Simulation summary

crystal	space group	case	method	calculated smallest direct gap [eV]	measured
GaAlB2N4	Pm	biaxial ε_∥ = +1.5%, (010) plane	DSH	5.708	-
CaBa2Br6	R-3m	-	SOGGA	4.066	-
C40 CrSi2	-	uniaxial strain ∥ [0001]: -1.2%	mBJ	0.694	unstrained CrSi2 (P6222): smallest direct gap 0.67 eV (optical absorption)
CaSnCl4	C2/m	on the lattice of CaSnBr4	HSEsol	4.010	-
TiAs2S6	R3	biaxial ε_∥ = -0.75%, (0001) plane	r2SCANh+SOC	2.181	-
ramsdellite TiO2	Pnma	at 10 GPa	GFN1-xTB (tight binding)	1.943	TiO2 (anatase, I41/amd) at ambient pressure: smallest direct gap 3.5 eV
In3GaAl2As6	Pmm2	-	DFT-LDA	0.366	-
MgCdSn2As4	I-4	-	DFT-LDA	0.150	-
NaNbF6	Fm-3m	in the unit cell of InNbF6	GW (G₀W₀@HSE06)	11.43	-
In2Al2P3Sb	R3m	-1% biaxial strain in the (11-20) plane	evGW@r2SCAN	1.491	-
Ca4AsP11	P1	+2% biaxial strain in the (100) plane, other dimensions held	GW (G₀W₀@PBE)	1.978	-
ordered Al0.4Sc0.6N	C2/m	-	DFT (PBEsol)	1.369	-
Cs5CuO2Te	P4/mmm	at 1 GPa	TPSSh	1.823	-
YGaAl2N4	Cm	-	r2SCAN meta-GGA	3.183	-
BSe	R-3m	at 1 GPa	DD-RSH-CAM	4.162	-
SO2	P2_1	at 1.5 GPa	rVV10	2.612	-